{"compound": "silicon carbide", "space_group": "F-43m, cubic", "system": "Sc_Si at the Si core of the Lomer edge dislocation, Burgers vector 1/2⟨110⟩, line along ⟨110⟩, glide plane (001), core structure: 5/7 ring, one defect per 12.3 Å of line", "method": "r2SCAN", "remark": "the crystal between the cell's cores is strongly sheared", "distance from Sc to its nearest atom (in the bulk, charge -1) [Å]": 2.10, "Löwdin charge of Sc (in the bulk, charge -1) [e]": 1.04}
{"compound": "SiH3(NMe2) adsorbed on Si(111), with one OH on each top Si atom", "system": "coverage 0.87 per nm², intact", "method": "HSE06-D3//r2SCAN+rVV10", "remark": "not checked against measurements; an idealized termination", "adsorption energy (negative if bound) [eV]": -0.58}
{"compound": "reaction Al(CH3CH(CH2)CH3)(Cp)* → Al(CH3CH(CH2)CH3)* + (Cp)* on Al-terminated NiAl(100)", "method": "harmonic transition-state theory on RPBE//rev-vdW-DF2", "remark": "no saddle, as the path falls straight to the products", "log10 of the backward rate constant in s⁻¹ (300 °C, per site at unit coverages)": 0.3}
{"compound": "hydroxylated monoclinic HfO2(-111), with 2.3 terminal OH and 2.3 bridging OH per nm², after 4.6 exchanges per nm² of OH for F", "system": "one impact of a neutral 25 eV Ar atom, incident along the normal, aimed at a point 0.1 Å from the highest Hf atom, on a line that passes 1.88 Å from F 0.6 Å above the top and 0.10 Å from Hf 0.4 Å below the top, slab at 0 K", "method": "r2SCAN molecular dynamics", "remark": "not checked against measurements; one trajectory, not a mean", "number of the slab's bonds left broken (between the atoms that remain, after relaxing)": 1, "number of new bonds in the slab (between the atoms that remain, after relaxing)": 0.00}
{"compound": "ZnTe", "space_group": "F-43m", "system": "vacancy on Te's site, charge +2, no free-carrier scattering, 1e20 defects/cm³, 300 K, relaxation-time approximation", "method": "HSE06 (partly with r2SCAN force constants) + T-matrix and Boltzmann transport", "remark": "the same calculation in r2SCAN missed its lab check on dopants that give free carriers; the defect's scattering is probably a little low; a lower structure may have been missed; this charge state may not be the stable one", "phonon frequency (below which 50% of the heat is carried) [THz]": 0.86, "phonon mean free path (below which 50% of the heat is carried) [nm]": 150}
{"compound": "gaseous NbCl5(OMe2)", "system": "name: pentachloro(dimethyl ether)niobium", "method": "ωB97M-V without VV10//ωB97X-D3(BJ)", "remark": "not checked against measurements", "mean static electronic polarizability [Å³]": 22.6}
{"compound": "SiH2I2* scission to SiHI2* + H* over Ni-terminated δ-phase Ni2Si (100) (lattice axes b < a < c) carrying 5.7 preadsorbed CO per nm²", "system": "periodic surface cell of 1.05 square nanometres", "method": "rev-vdW-DF2", "remark": "not checked against measurements; the layer rearranges into a higher form than its reference, and a lower one may exist; it may split as it lands", "reaction energy (each species adsorbed separately) [eV]": -0.29}
{"compound": "Pbcn-phase HfO2 with Gd substituting 6.25% of the cations, compensated by O vacancies at 1.56% of O sites", "system": "epitaxial constraint: polar phase (111), biaxial strain +2%, orientation of lowest energy for this phase, 1 SQS, Hf30Gd2O63", "method": "r2SCAN+rVV10", "remark": "not checked against measurements", "energy relative to the polar Pca21 film [meV per formula unit]": 57.2}
{"compound": "a-InZnO (In:Zn = 1:3)", "system": "Zn atom (with a share of the trapped electrons; neighbours O at 1.90, 2.01 and 2.10 Å; nearest metal Zn at 2.49 Å; 4.36 Å from the defect) at interstitial H (charge -1; as a hydroxyl; nearest metals Zn at 2.2 Å, Zn at 2.4 Å, Zn at 2.5 Å, Zn at 2.5 Å and Zn at 2.6 Å)", "method": "HSE06 ΔSCF on r2SCAN geometries", "remark": "not checked against measurements; a learned potential made the glass; it may ionize in a larger cell; metals trap two of the electrons, and in HSE06 such forms are almost never as stable as charge +1; without the cell's charged background, about 0.2 eV higher per unit of positive charge", "core-level Zn 2p binding-energy shift (relative to its element's mean in the defect-free film) [eV]": -0.16}
{"compound": "amorphous Ga-Zn oxide (Ga:Zn = 2:1)", "system": "Ga atom (bonded to 4 O; 3.73 Å from the defect) at an O vacancy (charge +2; the missing O was bonded to 2 Ga and 1 Zn; nearest metals Ga at 1.8 Å, Zn at 2.3 Å, Ga at 2.4 Å, Ga at 3.1 Å and Ga at 3.1 Å)", "method": "r2SCAN", "remark": "such values missed their lab check; a learned potential made the glass", "quadrupole coupling C_Q of ⁷¹Ga [MHz]": -16.2, "field-gradient asymmetry η": 0.29}
{"compound": "diamond-cubic germanium", "space_group": "Fd-3m, cubic", "system": "indium substitutional paired with a sulfur substitutional, at the measured lattice, charge 0, spin 1/2, about C3v symmetry, nucleus: S with 3 Ge at 2.47 to 2.48 Å and 1 In at 2.65 Å, part of the defect, 2.47 Å from the atom with the most spin", "method": "PBEsol on HSE06 geometries", "remark": "the cell is far too small for this state; sensitive to the k-mesh; the isotropic part lacks core polarization", "isotropic ³³S hyperfine coupling a [MHz]": 166, "axial ³³S hyperfine coupling b (A∥ = a + 2b) [MHz]": 1.84}
{"compound": "interstitial O near the interface of Si4O5N2 on Si(001)", "system": "1.4 Å into the Si from interface 1, bonded to 2 Si at charge 0, Fermi level at the VBM of Si, against O2 molecules", "method": "HSE06", "remark": "one site in one model; the defect moves or rebonds away from this site; not checked against measurements", "formation energy (charge 0) [eV]": -4.04}
{"compound": "α-cristobalite SiO2(101) with a single-silanol density of 4.9 nm⁻²", "system": "band of the Si-O stretch of OH bonded to Si (mixed with the bend of OH bonded to Si; motion of the slab's own bonds; the higher in wavenumber of 2 such; 5 modes per cell) at the reacting site after the step O-MoOCl3* + H → O-MoOCl2* + HCl (earlier: MoOCl4 binds at O-H and loses Cl as HCl), slab model with a cell area of 1.6 nm²", "method": "r2SCAN+rVV10", "remark": "such values missed their lab check in r2SCAN+rVV10; the product may have lower forms", "harmonic wavenumber (intensity-weighted mean) [cm-1]": 966, "harmonic wavenumber with D in place of H [cm-1]": 924}
{"compound": "splitting of CCHCHCC* into co-products CHCC* and CHC* on the (111) face of copper", "method": "r2SCAN+rVV10//rev-vdW-DF2", "remark": "not checked against measurements", "reaction energy (each species adsorbed separately) [eV]": 1.16}
{"compound": "rock-salt AlN doped with 25 at.% Dy (cation basis)", "system": "zero external stress, random alloy modelled by one Al36Dy12N48 SQS", "method": "r2SCAN+rVV10", "effective coordination number of Al": 5.0, "mean bond length of Al [Å]": 2.021, "effective coordination number of Dy": 5.6, "mean bond length of Dy [Å]": 2.320, "effective coordination number of N": 4.6, "mean bond length of N [Å]": 2.058}
{"compound": "a-GaZnO (Ga:Zn = 1:2)", "system": "Ga atom (neighbours O at 1.79, 1.85, 1.86 and 1.90 Å; nearest metal Ga at 2.77 Å), pristine, quenched model 6", "method": "r2SCAN ΔSCF", "remark": "not checked against measurements; a learned potential made the glass", "core-level Ga 2p binding-energy shift (relative to its element's mean in the defect-free film) [eV]": -0.18}
{"compound": "clean InP(110) surface", "system": "Si atom (in Cl3Si; bonded to 3 Cl, and to In of the surface) of the adsorbed product of the step Si2Cl6 → SiCl3* + SiCl3* (SiCl3 = trichlorosilyl), surface coverage 0.68 nm⁻²", "method": "r2SCAN ΔSCF on r2SCAN+rVV10 geometries", "remark": "not checked against measurements; the product may have lower forms", "core-level Si 2p3/2 binding-energy shift (relative to Si bonded to 3 Cl and Si in gaseous Si2Cl6) [eV]": -2.24, "initial-state part of the Si 2p3/2 shift (relative to Si bonded to 3 Cl and Si in gaseous Si2Cl6) [eV]": -0.50, "final-state (screening) part of the Si 2p3/2 shift (relative to Si bonded to 3 Cl and Si in gaseous Si2Cl6) [eV]": -1.74}
{"compound": "H-covered AlN(000-1)", "system": "reaction GaCl(g) + H* → GaHCl* (insertion in a surface bond) at a surface N atom, H on three top atoms in four, 1.00 nm² cell", "method": "HSE06-D3(BJ)//r2SCAN+rVV10", "remark": "its k-points omit Γ, so the gap may be too wide", "calculated gap of the thin slab with its surface states (before the step) [eV]": 4.05, "highest occupied level of the slab (before the step, relative to vacuum) [eV]": -4.80, "lowest unoccupied level of the slab (before the step, relative to vacuum) [eV]": -0.75, "calculated gap of the thin slab with its surface states (at the transition state) [eV]": 3.43, "calculated gap of the thin slab with its surface states (with the products adsorbed) [eV]": 4.67}
{"compound": "wurtzite gallium nitride", "space_group": "P6_3mc, hexagonal", "system": "substitutional iron impurity at the gallium site paired with a beryllium interstitial defect, charge +2, spin 5/2, about Cs symmetry, nucleus: Fe with 4 N at 1.95 to 2.10 Å, part of the defect and with the most spin", "method": "PBEsol on HSE06 geometries", "net spin on the atom (in its Voronoi cell) [electrons]": 3.834}
{"compound": "Al2O3/Ge(001)", "system": "Al atom (bonded to 4 O at 1.76 to 1.91 Å; 1.9 Å from the defect's centre; 5.4 Å into the amorphous Al2O3 from the interface) at an O vacancy (charge +2; 3.5 Å into the amorphous Al2O3 from the interface) in a stack", "method": "HSE06", "remark": "one small model of the interface; includes a wider rearrangement of the stack", "intrinsic-atomic-orbital (IAO) charge of Al (ground state) [e]": 1.40}
{"compound": "single-layer TiOF2 with the NbOI2-type structure", "system": "in a form with the cell's two metals shifted opposite ways, on its own relaxed lattice", "method": "LDA", "remark": "not checked against measurements; the polar form is unstable", "energy relative to the polar form [meV per 8-atom cell]": -34.55}
{"compound": "anatase TiO2 co-doped with 1 In on Ti and 1 Cl on O sites per 16 formula units", "system": "fully optimized lattice, most stable atomic arrangement found", "method": "PBEsol", "remark": "the same calculation in r2SCAN+rVV10 missed its lab check; the rutile cell can't hold a distortion that may lower it; these methods wrongly put other TiO2 phases below rutile", "energy relative to the rutile phase [meV per formula unit]": -14.2}
{"compound": "bare Co(0001) surface", "system": "surface Co atom (bonded to 9 Co, and to W of the adsorbate; 0.1 Å below the adsorbate-free surface's top heavy atom) beside the adsorbed product of the step WCl5 → WCl4* + Cl*, surface coverage 1.19 nm⁻²", "method": "r2SCAN on r2SCAN+rVV10 geometries", "remark": "the program warned about the relaxation's electronic state; the product may have lower forms", "Bader charge of Co (ground state) [e]": -0.27, "Bader charge of Co (with the core hole, counting its charge) [e]": -0.31, "local spin moment of Co (ground state) [μB]": 1.29, "local spin moment of Co (with the core hole) [μB]": 0.18}
{"compound": "c-boron nitride", "system": "substitutional carbon impurity at the boron site paired with a substitutional carbon impurity at the boron site, charge +1, spin 1/2, about Cs symmetry, nucleus: B with 4 N at 1.55 to 1.60 Å, 2.56 Å from the atom with the most spin, mean of 2 alike", "method": "HSE06", "remark": "in a test radical the isotropic part was over 25% off the all-electron value", "principal ¹¹B hyperfine value (smallest in size) [MHz]": 3.78, "principal ¹¹B hyperfine value (middle in size) [MHz]": 4.54, "principal ¹¹B hyperfine value (largest in size) [MHz]": 7.85, "core-polarization part of the isotropic ¹¹B hyperfine coupling [MHz]": -0.75}
{"compound": "bare Ru(0001) surface", "system": "C atom (bonded to O and 2 C, and to Ru of the surface; C-O 1.39 Å, C-C 1.46 to 1.51 Å, C-surface Ru 2.32 Å; one of 2 alike) of intact adsorbed Ru(acac)3, surface coverage 0.63 nm⁻²", "method": "PBEsol ΔSCF on r2SCAN+rVV10 geometries", "remark": "its lab check passed, but had no case like this; partly dissociated, with a bond stretched by over 18%", "core-level C 1s binding energy (from the Fermi level, calibrated to one measured line) [eV]": 285.39}
{"compound": "gaseous ZrH(vinyl)3", "system": "name: hydridotrivinylzirconium", "method": "binary-encounter-Bethe (BEB) theory on G0W0 levels//ωB97X-D3(BJ)", "remark": "not checked against measurements", "total electron-impact ionization cross section at 70 eV [Å²]": 22.0, "total electron-impact ionization cross section at 100 eV [Å²]": 21.0, "total electron-impact ionization cross section at 200 eV [Å²]": 16.3, "total electron-impact ionization cross section at 500 eV [Å²]": 9.41, "total electron-impact ionization cross section at 1000 eV [Å²]": 5.67}
{"compound": "Sb/Re(0001) (single adatom)", "method": "r2SCAN+rVV10", "remark": "this method missed its lab check on barriers", "hopping diffusion barrier in the easiest direction [eV]": 0.145}
{"compound": "the reaction CH3CNCH* → CH2CNCH* + H* on Co/Si-terminated CoSi2(110)", "method": "optB88-vdW//rev-vdW-DF2", "remark": "not checked against measurements", "reaction energy (each species adsorbed separately) [eV]": 0.33}
{"compound": "AlN in the flat-layer P6_3/mmc-type hexagonal structure (planarity imposed), with Mg on 4.17% and Ge on 4.17% of cation sites", "system": "zero external stress, random alloy modelled by one Al44Mg2Ge2N48 SQS", "method": "r2SCAN", "remark": "not checked against measurements", "lattice constant a [Å]": 3.302, "lattice constant c [Å]": 4.163}
{"compound": "phosphosilicate glass (PSG) with P:Si = 1:8 (Si32P4O74 model)", "system": "reaction P-O + CH3OH → P-OCH3 + H-O of one molecule with one P-O bond, one typical bond, r = 1.58 Å, θ(P–O–P) = 132°, nearest neighbors of attacked P: 4 O, of leaving O: 2 P", "method": "rev-vdW-DF2 on r2SCAN+rVV10 geometries", "remark": "not checked against measurements; the glass is a bond-switching model", "energy of the molecule beside the bond before it reacts (relative to the free gas and the empty glass) [eV]": -0.15}
{"compound": "pristine W(110)", "system": "band of the antisymmetric deformation of CH3 bonded to Si (2 modes per cell) at the reacting site after the step SiMe3(NMe2) → SiMe3* + NMe2*, slab model with a cell area of 1.1 nm²", "method": "rev-vdW-DF2", "remark": "such values missed their lab check in r2SCAN+rVV10; the product may have lower forms", "harmonic wavenumber (intensity-weighted mean) [cm-1]": 1392}
{"compound": "titanium in place of silicon close to where SiO2 meets the polar surfaces of the 4H polytype of SiC", "system": "site bound to 4 C in 4H-SiC, 1.3 Å from interface 2, where its (000-1) carbon face meets SiO2", "method": "r2SCAN", "remark": "one site in one model; includes a wider rearrangement of the stack; its depth differs with its charge", "transition level above valence band of 4H-SiC (0/-2) [eV]": 2.19}